Calculated properties

Compound & Space group & Case & Method & ΔH$_{f}$ [eV atom⁻¹] & expt. \\
\hline
Eu2 Ir1 Ni3 & P6$_{3}$/mmc, #194 & - & r²SCAN & -0.3 & - \\
Hg4 K1 & I4/mmm, #139 & spin polarisation off & r²SCAN & -0.2 & Hg4 K1 (phase not stated): formation enthalpy -21.5 kcal/mol (298 K) \\
Mn1 S6 Tl2 & R$\bar{3}$, #148 & - & r²SCAN & -0.4 & - \\
ScMnIn & Imma & - & r²SCAN & -0.3 & - \\
BeMnAl2O6 & P-1 & - & r²SCAN & -2.8 & - \\
orthorhombic LiTiO(PO$_{4}$) & - & - & r²SCAN & -2.8 & - \\
Fe1 P4 Si4 & P1, #1 & - & r²SCAN & -0.3 & - \\
La1 Na1 Nb1 O6 Sc1 & C2/m, #12 & - & r²SCAN & -3.3 & - \\
Cs3 Na1 Sn4 & Cmcm, #63 & - & GGA-PBE & -0.3 & - \\
Al2 Mg3 Ni2 O8 & C2/m, #12 & - & r2SCAN+U & -2.6 & - \\
La3CuMn4O12 & R32 & - & r2SCAN+U & -2.6 & - \\
Cl2 S1 Se4 & P1, #1 & - & r2SCAN+rVV10 & -0.1 & - \\